| Compound | Symmetry | Theory | Result |
|---|---|---|---|
| O5 Si1 Zn2 | Imm2 | DFT-r2SCAN | density 3.65 g/cm³; energy above competing phases 115 meV/atom; cohesive energy 4.60 eV/atom |
| cubic KCl(100)/rhombohedral KBrO₃(11-20) interface | - | r²SCAN+rVV10 with HSE06 band edges | valence offset (film less substrate) -0.0736 eV; conduction offset (film less substrate) 1.74 eV |